{"formula": "Sc2GeSiO7", "sg": "Cm", "case": "-1.6% biaxial strain in the (001) plane", "xc": "rigid-ion Morse (force field)", "ΔE vs. the undeformed cell [meV atom⁻¹]": 4.173, "average in-plane stress (tensile positive) [GPa]": -3.510}
{"formula": "rhombohedral Al4C3", "case": "+1% uniaxial strain along [0001]", "xc": "DFT (PBE)", "ΔE vs. the undeformed cell [meV atom⁻¹]": 1.197, "stress along the uniaxial loading direction (positive for tension) [GPa]": 3.340}
{"formula": "CoAgCu", "sg": "P3m1", "case": "-1.5% biaxial strain in the (0001) plane", "xc": "EAM (force field)", "ΔE vs. the undeformed cell [meV atom⁻¹]": 4.534, "average in-plane stress (tensile positive) [GPa]": -3.651}
{"formula": "Pb5CdTe6", "sg": "C2/m", "case": "+2% uniaxial strain along [100]", "xc": "GFN1-xTB (tight binding)", "ΔE vs. the undeformed cell [meV atom⁻¹]": 1.778, "stress along the uniaxial loading direction (positive for tension) [GPa]": 0.901}